At the optB88-vdW//rev-vdW-DF2 level, Si transfer from adsorbed SiN(CH3)2 to the Ni/Si-terminated NiSi(111) surface to give N(CH3)2* and Si* (remark: the same calculation in rev-vdW-DF2 missed its lab check) shows an activation energy from the adsorbed reactant of 0.15 eV.
According to HSE06 on r2SCAN geometries, a Ga atom (neighbours O at 1.83, 1.84 and 1.87 Å; H at 1.65 Å; nearest metal Zn at 3.10 Å; 1.65 Å from the defect) at an O vacancy holding one H (charge +1; as H on metal; the missing O was bonded to 1 Ga and 2 Zn; nearest metals Ga at 1.9 Å, Zn at 2.1 Å, Zn at 2.2 Å, Zn at 3.0 Å and Ga at 3.0 Å) in InGaZnO4 in a low-density amorphous state at 5.24 g/cm³ (remark: such values missed their lab check; a learned potential made the glass; includes a lasting rearrangement of the glass) has a ⁷¹Ga quadrupole coupling C_Q (eQV_zz/h) of -15.0 MHz and an electric field gradient asymmetry parameter of 0.45.
According to r2SCAN ΔSCF on r2SCAN+rVV10 geometries, an O atom (bonded to 3 Rh of the surface; one of 2 alike) of the adsorbed product of the step O2 → O* + O* (O2 dissociates at its O-O bond) on Rh(111) (clean surface) (adsorbate coverage of 1.01 per nm²) (remark: not checked against measurements; the product may have lower forms) has an O 1s binding energy shift relative to O bonded to 2 H in gas-phase H2O, with the work function of the adsorbate-free surface added of -5.00 eV, an O 1s BE shift due to initial-state effects, relative to O with bonds to 2 H in H2O vapor, with the adsorbate-free surface's WF added of 1.77 eV and a core-hole screening part of ΔE_B(O 1s) relative to O coordinated by 2 H in H2O(g), with the adsorbate-free work function Φ added of -6.77 eV.
At the r²SCAN level, interstitial H next to interstitial O in 4H-SiC (P63mc) (4H polytype, charge +1, Cs symmetry, local vibrational mode: the 2nd highest of 7, a bend or wag of H across its bond to C) shows a harmonic vibrational wavenumber of 1539 cm^-1, an ω_harm (¹⁶O→¹⁸O at defect O) of 1535 cm^-1 and a harmonic vibrational frequency with carbon-13 substituted for carbon-12 at a neighbouring site 1.09 Å from the defect's hydrogen atom of 1537 cm^-1.
At the optB88-vdW//r2SCAN+rVV10 level, the reaction MoCl5 → MoCl4* + Cl* at a full inhibitor layer of acetic acid (bound by AcOH → C2H3O2* + ½ H2; 7.4 per nm²), less one molecule per cell, on bare W(110) slab (simulation cell cross-section 1.48 nm²) (remark: not checked against measurements; a product has no bond to the surface, and might desorb; the inhibitors move aside, over an unknown barrier) shows a final-state energy with products adsorbed, relative to reactants at infinite separation of -1.54 eV.
According to r2SCAN ΔSCF on r2SCAN+rVV10 geometries, an O atom (bonded to C, and to 2 Mo of the surface; one of 2 alike) of intact adsorbed tricarbonyl(2,3-dimethylbutadiene)ruthenium on bare Mo(110) (coverage 0.89 per nm²) (remark: not checked against measurements; at best metastable, as a reacted form is lower) has an O 1s binding energy shift vs. C-bonded O in gaseous Ru(dmbd)(CO)3 after adding the work function of the surface without the adsorbate of -3.19 eV, an initial-state part of the O 1s shift (relative to O bonded to C in gaseous Ru(dmbd)(CO)3, after adding the adsorbate-free surface's work function) of -0.13 eV and a final-state (screening) part of the O 1s shift (relative to O bonded to C in gaseous Ru(dmbd)(CO)3, after adding the adsorbate-free surface's work function) of -3.06 eV.
At the RPBE-D3//r2SCAN+rVV10 level, Al(NMe2)3 adsorbed on hydroxylated α-Al2O3(0001), with 15.3 bridging OH per nm² (coverage 0.73 per nm², intact) (remark: not checked against measurements; counts from the monomer, though the vapour can be largely dimers) shows an adsorption energy (negative if bound) of -1.81 eV.
At the transition-state theory on r2SCAN+rVV10 level, the reaction O-H* + Mo(NtBu)2(NMe2)2 → O-Mo(NtBu)2(NMe2)* + HNMe2 (Mo(NtBu)2(NMe2)2 = bis(tert-butylimido)bis(dimethylamido)molybdenum) at a full inhibitor layer of bis(dimethylamino)dimethylsilane (bound by SiMe2(NMe2)2 + H* → SiC4H12N* + C2H7N; 2.1 per nm²) on a-SiO2 slab with 4.1 surface OH per nm² (A = 1.45 nm², P = 10 Pa) (remark: not checked against measurements; from a constrained structure, not a true saddle; one patch of a glass that a learned potential made; the slab has a lower form; with estimated vibrations) shows an Arrhenius activation energy of the reaction from the adsorbed state at 250 °C of 0.79 eV, a lg(A/s⁻¹) for the forward reaction of the adsorbed reactant, T = 250 °C of 7.8, a log10 k_fwd (k_fwd in s⁻¹, adsorbed reactant) at 250 °C of 0.2, a log10(k_rev/s⁻¹) at 250 °C of 7.9 and a log10 of the reactive sticking probability at 250 °C of -13.0.
According to RPBE on r2SCAN geometries, one impact of a neutral 14 eV Ar atom on graphite (0001) (incidence angle 45° from the surface normal, impact parameters 1.90 and 0.92 Å to two top-layer C atoms, slab at 0 K, at peak force on the projectile) (remark: not checked against measurements; one trajectory, not a mean) has a potential energy referenced to the undisturbed surface and a distant projectile of 4.97 eV.
At the scalar-relativistic LDA level, a free pair of neutral hydrogen and indium atoms (lowest-energy electronic solution found, vs. two non-interacting atoms) (remark: not checked against measurements) shows a two-body interaction energy at 0.25 Å separation of 646.6 eV, a two-body interaction energy at 0.3 Å separation of 439.4 eV, a two-body interaction energy at 0.35 Å separation of 305.0 eV, a two-body interaction energy at 0.4 Å separation of 215.3 eV, a two-body interaction energy at 0.45 Å separation of 154.8 eV and a two-body interaction energy at 0.5 Å separation of 113.4 eV.
At the r2SCAN+rVV10 with PBEsol's Born charges and ε∞ level, rutile-phase TiO2 containing 1 Sc and 1 Ta in place of Ti atoms per 8 formula units (T = 0 K, single domain, strain fixed at the zero-stress geometry, most favorable configuration found, SG Cm, ideal rutile cell axes, a ≤ b) (remark: this method missed its lab check; a very soft mode makes the permittivity uncertain along one axis; functionals give different space groups; the cell is polar, so this may be a frozen ferroelectric's response; undoped rutile TiO2 comes out much too soft) shows a mean static relative permittivity of 397, an ε_s along a of 540, a b-axis static dielectric constant of 540 and a c-axis static κ of 122.
According to HSE06 on r2SCAN geometries, a Zn atom (bonded to 4 O at 1.90 to 2.00 Å) in amorphous In-Ga-Zn oxide (In:Ga:Zn = 1:3:2) (defect-free, quenched sample 1) (remark: such values missed their lab check; a learned potential made the glass) has a ⁶⁷Zn quadrupole coupling constant (C_Q) of -18.7 MHz.